Formula, System, Theory, Remark, Transition level above valence band of 4H-SiC (+1/0) [eV]
near-interface oxygen interstitial in SiO2/4H-SiC(11-20), "1.4 Å into the 4H-SiC from interface 1, bonded to 2 Si at charge +2, bonded to 3 Si at charge -2", DFT (r2SCAN), one site in one model; includes a wider rearrangement of the stack; its rebonding leaves an atom further out short of a bond; the defect moves or rebonds away from this site; the same calculation in HSE06 missed its lab check, 0.64